crystal, symmetry, case, method, remark, result
Cu5Mg, -, "(110) surface slab, thickness ≈ 10 Å, indexed as {311} in the underlying cubic cell, Ag substituted for the outermost Cu", HSE, -, density of states N(E) averaged over approximately E_F ± 0.2 eV 0.265 states/eV per atom
AgPt5Mg6, -, "(001) surface slab, t_film ≈ 14 Å, surface ∥ parent {101}_tet, Zn replacing the outermost Mg", r²SCAN, -, density of states N(E) averaged over approximately E_F ± 0.2 eV 0.273 states/eV per atom
IrPdGe2, Pmn21, "(100) surface, 10.9 Å film", GGA-PBEsol, -, density of states N(E) averaged over approximately E_F ± 0.2 eV 0.366 states/eV per atom
AgBaSi, "P63/mmc, No. 194", -, HISS, -, density of states N(E) averaged over approximately E_F ± 0.2 eV 0.562 states/eV per atom
TlVF2, "R-3m, No. 166", "(11-20)-oriented surface, film thickness 4.9 Å", r²SCAN, -, density of states N(E) averaged over approximately E_F ± 0.2 eV 0.339 states/eV per atom; degree of spin polarisation around E_F 53.99 %; maximum spin magnetic moment on a single atom 2.393 μ_B
La2FePdO6, R-3, "(11-20) surface, 11.3 Å film", r2SCAN+rVV10, not the ground state, density of states N(E) averaged over approximately E_F ± 0.2 eV 0.112 states/eV per atom; degree of spin polarisation around E_F 98.17 %; maximum spin magnetic moment on a single atom 3.610 μ_B
Al4CoRhRu2, "R3m, No. 160", -, GGA-PBEsol, -, density of states N(E) averaged over approximately E_F ± 0.2 eV 0.501 states/eV per atom; shear modulus (VRH average) 120.3 GPa; E_Hill 303.2 GPa; C11 375.7 GPa; C12 131.3 GPa; C13 123.6 GPa
Mg7In2, P-31m, "(11-20) surface, 5.5 Å film", HSE, "doubtful: the cells may differ in a second way, such as a distortion that only some of them made, so their differences needn't come from the stated change", density of states N(E) averaged over approximately E_F ± 0.2 eV 0.306 states/eV per atom
AlZn2CaSi, -, "(100) surface slab, t_film ≈ 12 Å, surface ∥ parent {100}_tet, Ba replacing the outermost Ca", r²SCAN, doubtful, density of states N(E) averaged over approximately E_F ± 0.2 eV 0.326 states/eV per atom
InCa3O, "P63/mmc, No. 194", "(11-20)-oriented surface, film thickness 13.7 Å", r²SCAN, -, density of states N(E) averaged over approximately E_F ± 0.2 eV 0.626 states/eV per atom
CuAu3, "I4/mmm, No. 139", "(100)-oriented surface, film thickness 9.9 Å", LDA, -, density of states N(E) averaged over approximately E_F ± 0.2 eV 0.253 states/eV per atom
SnAu2Sb2, "R-3m, No. 166", "(10-11)-oriented surface, film thickness 10.6 Å", HSE, -, density of states N(E) averaged over approximately E_F ± 0.2 eV 0.366 states/eV per atom
CaPtGa2, -, "(010) film, about 10 Å thick, with Eu for the outermost Ca", GGA-PBEsol, doubtful, density of states N(E) averaged over approximately E_F ± 0.2 eV 0.826 states/eV per atom
Ni2PdCo, "I-4m2, No. 119", "(100)-oriented surface, film thickness 7.1 Å", HISS, "doubtful: the cells may be in different spin or electronic states, so their differences needn't come from the stated change", density of states N(E) averaged over approximately E_F ± 0.2 eV 0.240 states/eV per atom; degree of spin polarisation around E_F -20.55 %; maximum spin magnetic moment on a single atom 1.998 μ_B
Pd3PtTe8, "P-3m1, No. 164", "(10-10)-oriented surface, film thickness 7.0 Å", r²SCAN, -, density of states N(E) averaged over approximately E_F ± 0.2 eV 0.192 states/eV per atom
Ni5Ge, -, "(100) surface slab, ≈11 Å thick, Ni → Pd substitution at the outermost Ni sites", HSE, -, density of states N(E) averaged over approximately E_F ± 0.2 eV 0.313 states/eV per atom; degree of spin polarisation around E_F -18.34 %; maximum spin magnetic moment on a single atom 0.844 μ_B
W6Ta5Ti, "Immm, No. 71", "(001)-oriented surface, film thickness 6.8 Å", r²SCAN, -, density of states N(E) averaged over approximately E_F ± 0.2 eV 0.969 states/eV per atom
TaIr3, R-3m, "(0001) surface, 11.1 Å film", r2SCAN+SOC, -, density of states N(E) averaged over approximately E_F ± 0.2 eV 0.686 states/eV per atom
Sc6RuCo, I4/mmm, "(100) surface, 6.7 Å film", GGA-PBEsol, -, density of states N(E) averaged over approximately E_F ± 0.2 eV 1.339 states/eV per atom; degree of spin polarisation around E_F 4.33 %; maximum spin magnetic moment on a single atom 0.170 μ_B
MoCu2Br6, "R-3, No. 148", "two-dimensional crystal, number of layers: 2", r2SCAN+D3(BJ), -, density of states N(E) averaged over approximately E_F ± 0.2 eV 0.623 states/eV per atom; degree of spin polarisation around E_F 98.49 %; maximum spin magnetic moment on a single atom 2.012 μ_B
La2SbO2, "I4/mmm, No. 139", "(101)-oriented surface, film thickness 3.8 Å", r2SCAN+SOC, "doubtful: the cells may differ in a second way, such as a distortion that only some of them made, so their differences needn't come from the stated change", density of states N(E) averaged over approximately E_F ± 0.2 eV 0.453 states/eV per atom
BaCaGa, P4/nmm, "(101) surface, 17.2 Å film", r²SCAN, -, density of states N(E) averaged over approximately E_F ± 0.2 eV 1.519 states/eV per atom
PtCo2Fe3, "P-3m1, No. 164", "(10-10)-oriented surface, film thickness 10.5 Å", HSE, -, density of states N(E) averaged over approximately E_F ± 0.2 eV 0.277 states/eV per atom; degree of spin polarisation around E_F -27.38 %
Zn4YCa, "Immm, No. 71", -, r²SCAN, -, density of states N(E) averaged over approximately E_F ± 0.2 eV 0.525 states/eV per atom
PdNiCu2, R-3m, "(11-20) surface, 3.9 Å film", HSEsol, -, density of states N(E) averaged over approximately E_F ± 0.2 eV 0.276 states/eV per atom; degree of spin polarisation around E_F 16.05 %; maximum spin magnetic moment on a single atom 0.918 μ_B
Bi2AgNi, "P-3m1, No. 164", -, LDA, -, density of states N(E) averaged over approximately E_F ± 0.2 eV 0.410 states/eV per atom; mean carrier speed at the Fermi energy 6.915 10⁵ m/s; shear modulus (VRH average) 30.30 GPa; E_Hill 81.97 GPa; C11 130.6 GPa; C12 78.67 GPa
Al3Ti2, "I4/mmm, No. 139", "(100)-oriented surface, film thickness 8.3 Å", TASK, -, density of states N(E) averaged over approximately E_F ± 0.2 eV 0.593 states/eV per atom
Ca4YIn5, P4/mmm, "(110) surface, 5.4 Å film", GGA-PBEsol, -, density of states N(E) averaged over approximately E_F ± 0.2 eV 0.839 states/eV per atom
SnAu2, "I4/mmm, No. 139", "(100)-oriented surface, film thickness 13.0 Å", r²SCAN, -, density of states N(E) averaged over approximately E_F ± 0.2 eV 0.308 states/eV per atom
VCoAs, -, "(110) film, about 8 Å thick (on the ordered crystal's own axes), with Fe for the outermost Co", GGA-PBEsol, -, density of states N(E) averaged over approximately E_F ± 0.2 eV 0.413 states/eV per atom; degree of spin polarisation around E_F 27.89 %; maximum spin magnetic moment on a single atom 0.654 μ_B
PtLaGe3, "I4mm, No. 107", "(100)-oriented surface, film thickness 6.7 Å", TM, -, density of states N(E) averaged over approximately E_F ± 0.2 eV 0.523 states/eV per atom
RhFeBaAs2, "I-4m2, No. 119", "(100)-oriented surface, film thickness 4.0 Å", HSE, doubtful, density of states N(E) averaged over approximately E_F ± 0.2 eV 0.168 states/eV per atom; degree of spin polarisation around E_F -7.09 %